fluorinated monoclinic ZrO2(001) with a bridging F coverage of 7.5 per nm², in which 1.9 O per nm² have been replaced by 2 F each (surface unit cell of 1.07 nm²) was studied in r²SCAN+rVV10 (remark: a rebuilt layer, which a real surface needn't reach), where its vacuum potential energy step change from the unmodified surface, relative to the deep-slab potential equals 0.63 eV.
the (0001) face of beta-Si3N4 bearing, per square nanometer, 6.0 F and 6.0 NH, then modified by adsorption of 1.3 HF per square nanometer (surface unit cell of 1.50 nm²) was studied in r²SCAN+rVV10 (remark: a rebuilt layer, which a real surface needn't reach), where its vacuum potential energy step change from the unmodified surface, relative to the deep-slab potential equals -0.23 eV.